DFT results

Task: estimate the TPSS result for Rh (space group Im-3m, No. 229) (remark: doubtful: it includes the strain energy of another functional's geometry).
Answer: E − E<sub>fcc</sub> 340.6 meV per atom

Q: What does DFT (LDA) give for Xe (space group Fmmm, No. 69) (remark: doubtful: it includes the strain energy of another functional's geometry)?
A: The E − E<sub>fcc</sub> is 15.79 meV per atom.